Simulation summary

Q: What does HSE06+D3(BJ) give for SnPt3S4Se4 (P3m1, no. 156)?
A: The calculated minimum vertical band gap is 1.315 eV.

Q: What does r²SCAN give for Ca6Sc2O (Fm-3m, no. 225)?
A: The volume per atom is 31.2 Å³ per atom.

Task: estimate the HSE06 result for MoIr5Si4 (P4/mmm, no. 123).
Answer: DOS near E_F (about ±0.2 eV) 0.279 states/eV per atom

Q: What does LDA give for Mo2GaC MAX phase (-2.4% uniaxial strain along [0001], other dimensions held)?
A: The DOS near E_F (about ±0.2 eV) is 0.554 states/eV per atom.

Q: What does TPSS give for MgCu2Zn3Si2 (P3m1, no. 156) (remark: doubtful: it includes the strain energy of another functional's geometry)?
A: The formation energy per atom is 0.07 eV/atom.

Q: What does LDA give for C4H16Cl4FeN2 (P2_1/c, no. 14) (at 2 GPa)?
A: The highest spin moment of any atom is 3.260 μ_B.

Q: What does PBEsol give for Cr7Si (I4/mmm, no. 139)?
A: The formation energy per atom is -0.13 eV/atom.

Q: What does M06-SX give for ZnGa6Al (P4/mmm, no. 123) (at 10 GPa)?
A: The calculated electronic band gap is 0.00 eV.

Q: What does LDA give for CoAg2Cu2 (I4/mmm, no. 139) (-1% biaxial strain in the (001) plane)?
A: The calculated electronic band gap is 0.00 eV.

Task: estimate the LDA result for Cu2B2S3Se (Pc, no. 7) (-3% uniaxial strain along [100]).
Answer: calculated electronic band gap 1.52 eV

Q: What does DD-r2SCANH give for C6H4BrPO2 (P1, no. 1) (at 2 GPa)?
A: The calculated electronic band gap is 4.54 eV.

Q: What does HSE06 give for LiTcO4 (lithium pertechnetate) (Cmcm, no. 63) (remark: doubtful: two programs disagree under PBEsol)?
A: The formation energy per atom is -1.68 eV/atom.

Task: estimate the HSE12 result for La2RhNiB2N2 (P-4m2, no. 115).
Answer: single-crystal elastic constant C33 312.0 GPa, single-crystal elastic constant C44 75.68 GPa, Voigt-Reuss-Hill Poisson ratio ν_VRH 0.288, longitudinal wave velocity of the polycrystalline aggregate 6.115 km/s, transverse wave speed c_T in a polycrystalline solid 3.335 km/s and Debye temperature Θ_D from the average sound velocity 467.5 K

Q: What does WC give for Nb2PtLi3 (Pmm2)?
A: The DOS near E_F (about ±0.2 eV) is 0.604 states/eV per atom.

Task: estimate the HSE06 result for LaCO (C2/m).
Answer: calculated minimum vertical band gap 4.385 eV

Q: What does SevenNet-l3i5 (machine-learned potential) give for PdRh3Ni4As2P2 (Amm2, no. 38)?
A: The volume per atom is 12.9 Å³ per atom.

As measured, Co (Fm-3m) has a saturation moment per atom of 1.7 μB (fcc, bulk phase value).
Task: estimate the PBEsol result for Co (cobalt) (Fm-3m, no. 225).
Answer: magnetic moment per atom 1.58 Bohr magnetons per atom

Q: What does PBEsol give for Ba7Bi3O2 (I4/mmm, no. 139)?
A: The DOS near E_F (about ±0.4 eV) is 0.449 states/eV per atom.

Task: estimate the PBEsol result for Ti4NbGa3 (I4/mmm, no. 139).
Answer: volume per atom 15.6 Å³ per atom

Task: estimate the rev-vdW-DF2 result for As4SO7 (P-1).
Answer: directional harmonic mean hole mass ⟨1/m_h*⟩⁻¹ 1.679 m_0

Q: What does PBEsol give for PtPd2NiGe4 (Pm) (+1.5% uniaxial strain along [001])?
A: The volume per atom is 15.3 Å³ per atom.

Task: estimate the r²SCAN result for WMoIrCu (Pmm2, no. 25) (at 20 GPa).
Answer: calculated electronic band gap 0.00 eV

Q: What does HSE06 give for TiNbNi2Al4 (Pmm2)?
A: The formation energy per atom is -0.38 eV/atom.

Task: estimate the HSE06 result for Ag2CdZn3Ga2S8 (P1, no. 1) (at 6 GPa).
Answer: maximum distance from Ag to its first-shell neighbors 2.502 angstrom and relative change in volume ΔV/V_0 -7.107 %

Q: What does r²SCAN give for AgAuGa2Se8 (P-1, no. 2)?
A: The DOS near E_F (about ±0.4 eV) is 0.350 states/eV per atom.

In experiments on ZnO (wurtzite, P63mc), the hole mass is 0.59 m_e (single value).
Q: What does TASK give for ZnO (zinc(II) oxide) (P3m1, no. 156)?
A: The directional harmonic mean hole mass ⟨1/m_h*⟩⁻¹ is 0.768 m_0.

Task: estimate the PBEsol result for NaLiSe (Cmme).
Answer: formation energy per atom -0.99 eV/atom

Q: What does MACE-MPA-0 (machine-learned potential) give for Sn4CSi3 (Amm2)?
A: The Debye temperature Θ_D from the average sound velocity is 258.7 K.

Task: estimate the SG4 result for Ni2PtCu4Al3 (P3m1, no. 156) (at 8 GPa).
Answer: DOS near E_F (about ±0.2 eV) 0.389 states/eV per atom

Task: estimate the PBEsol result for HfNb2WC4 (R3m, no. 160).
Answer: single-crystal elastic constant C33 555.1 GPa, single-crystal elastic constant C44 253.6 GPa, Voigt-Reuss-Hill Poisson ratio ν_VRH 0.223, longitudinal wave velocity of the polycrystalline aggregate 7.373 km/s, transverse wave speed c_T in a polycrystalline solid 4.402 km/s and Debye temperature Θ_D from the average sound velocity 651.1 K

Q: What does BEEF-vdW give for UPt2Sn (P6_3/mmc, no. 194) (+0.8% biaxial strain in the (0001) plane) (remark: doubtful)?
A: The strain energy per atom is 0.791 meV per atom and the mean in-plane stress σ_∥ (positive = tensile) is 0.843 GPa.

Q: What does r²SCAN give for Nd3FeSn (Pm-3m) (remark: doubtful)?
A: The volume per atom is 27.1 Å³ per atom.